amorphous phase of In-Ga-Zn-O with 3:2:1 cation stoichiometry, O atom (bonded to 1 In and 2 Ga at 1.84 to 2.13 Å), sample 2, generated by quenching, no defect introduced
functional: HSE06 on r²SCAN geometries
remark: such values missed their lab check; a learned potential made the glass
quadrupole coupling C_Q of ¹⁷O: -4.78 MHz

amorphous In-Ga-Zn oxide (In:Ga:Zn = 3:1:2), O atom (bonded to 3 In and 1 Zn at 2.00 to 2.38 Å), defect-free, quenched sample 3
functional: LAK on r²SCAN geometries
remark: such values missed their lab check; a learned potential made the glass
quadrupole coupling C_Q of ¹⁷O: -2.58 MHz

non-crystalline In-Zn oxide of metal composition In:Zn = 1:3, O atom (neighbours In at 2.13 Å (which has 6 O), In at 2.15 Å (6 O), In at 2.16 Å (6 O), Zn at 2.28 Å (3 O); 3.62 Å from the defect) at an O vacancy (charge 0; the missing O was bonded to 1 In and 3 Zn; nearest metals Zn at 1.7 Å, Zn at 1.9 Å, In at 2.2 Å, Zn at 2.4 Å and Zn at 3.1 Å)
functional: DFT (r2SCAN)
remark: such values missed their lab check; a learned potential made the glass; it may ionize in a larger cell
quadrupole coupling C_Q of ¹⁷O: 3.47 MHz
field-gradient asymmetry η: 0.39

low-density amorphous InGaZnO4 (4.75 g/cm³), O atom (bonded to 1 In and 2 Ga; 3.62 Å from the defect) at an O vacancy (charge 0; the missing O was bonded to 3 In; nearest metals In at 1.7 Å, In at 1.9 Å, In at 2.0 Å, Zn at 3.1 Å and Zn at 3.4 Å)
functional: DFT (r2SCAN)
remark: such values missed their lab check; a learned potential made the glass
quadrupole coupling C_Q of ¹⁷O: 5.52 MHz
field-gradient asymmetry η: 0.28

amorphous phase of In-Ga-Zn-O with 2:1:1 cation stoichiometry, O atom (bonded to 1 In and 2 Ga at 1.82 to 2.13 Å), sample 1, generated by quenching, no defect introduced
functional: r²SCAN with semicore states
remark: such values missed their lab check; a learned potential made the glass
quadrupole coupling C_Q of ¹⁷O: 3.53 MHz

non-crystalline Ga-Zn oxide of metal composition Ga:Zn = 1:2, O atom (bonded to 1 Ga and 2 Zn at 1.82 to 1.93 Å), sample 2, generated by quenching, no defect introduced
functional: LAK on r²SCAN geometries
remark: such values missed their lab check; a learned potential made the glass; the sign means little, as η is near 1
quadrupole coupling C_Q of ¹⁷O: -4.17 MHz

amorphous Ga2O3, O atom (bonded to 3 Ga; 2.77 Å from the defect) at an O vacancy holding two H (charge +2; as one H on metal and a hydroxyl; the missing O was bonded to 3 Ga; nearest metals Ga at 1.8 Å, Ga at 1.8 Å, Ga at 2.6 Å, Ga at 3.1 Å and Ga at 3.5 Å)
functional: DFT (r2SCAN)
remark: such values missed their lab check; a learned potential made the glass
quadrupole coupling C_Q of ¹⁷O: 6.46 MHz
field-gradient asymmetry η: 0.49

non-crystalline In-Ga oxide of metal composition In:Ga = 1:1, O atom (bonded to 4 In; 3.23 Å from the defect) at an O vacancy holding one H (charge +1; as H on metal; the missing O was bonded to 2 In and 1 Ga; nearest metals In at 1.8 Å, In at 2.0 Å, Ga at 2.8 Å, In at 3.6 Å and Ga at 3.7 Å)
functional: LAK on r²SCAN geometries
remark: such values missed their lab check; a learned potential made the glass; includes a lasting rearrangement of the glass
quadrupole coupling C_Q of ¹⁷O: -3.36 MHz